## tetragonal Ge$_{2}$C$_{3}$ [I-4m2]
DFT-HSE06 results
theoretical band-gap energy: 1.9 eV

## Cu2ZnBr4 [P-42m], at 1.5 GPa
PET-OMAD-S (machine-learned potential) results
remark: without LO-TO splitting
top zone-centre optical mode: 216 cm^-1

## In4SSeTe4 [Pm], cell parameters taken from Sb4SSeTe4
HSE06+D3(BJ) results
theoretical band-gap energy: 0.3 eV

## monoclinic Ca$_{3}$PF$_{3}$ [P2$_{1}$/m]
r2SCAN+D3(BJ)-ATM results
theoretical minimum vertical band gap: 1.257 eV

## orthorhombic CsAuS [Cmcm]
PBEsol+D3(BJ) results
remark: without LO-TO splitting
top zone-centre optical mode: 340 cm^-1

## trigonal Ba$_{3}$SSe$_{2}$ [P-3m1]
PET-OMAD-S (machine-learned potential) results
K$_{0}$: 40 GPa

## monoclinic MgZnHgCl$_{6}$ [Cm]
r2SCAN+rVV10 results
remark: doubtful
hole conductivity effective mass (directional harmonic mean): 1.218 m0

## monoclinic Cd$_{2}$Br$_{3}$Cl$_{3}$ [C2]
DSH results
theoretical band-gap energy: 5.6 eV

## cubic NiRh$_{3}$Al$_{8}$ [Pm-3m]
MS-B86bl results
cell volume per atom: 16 Å³ per atom

## cubic Cs$_{2}$RbAlCl$_{6}$ [Fm-3m]
PET-OMAD-S (machine-learned potential) results
cell volume per atom: 31 Å³ per atom

## trigonal HfPt$_{2}$S$_{2}$Se$_{4}$ [P3m1]
rVV10 results
Hill shear modulus: 26.38 GPa
Hill-averaged Young's modulus: 65.94 GPa
elastic stiffness constant C$_{11}$: 140.7 GPa
elastic stiffness constant C$_{12}$: 40.07 GPa
elastic stiffness constant C$_{13}$: 22.92 GPa
elastic stiffness constant C$_{33}$: 35.49 GPa

## orthorhombic Cs$_{2}$AuAs [Cmcm], at 4 gigapascals
DFT-PBEsol results
cell volume per atom: 30 Å³ per atom